Calculated properties

## single Y atom on suspended h-BN monolayer with a tetravacancy centred on one N whose 6 edge atoms are each terminated by one H, transition-state structure for through-plane migration across the sheet
r2SCAN+rVV10 results
closest Y–B distance: 2.67 Å
energy required to deform the sheet: 1.94 eV